Compound	Space group	System	Method	Electron band mass [mₑ]
barium lead titanium oxide (BaPbTi₂O₆)	No. 6	biaxially strained by -0.5% in the (001) plane	DFT (PBEsol)	0.74
MgZnO2	R-3m	-1% biaxial strain in the (0001) plane	DFT (PBE)	0.27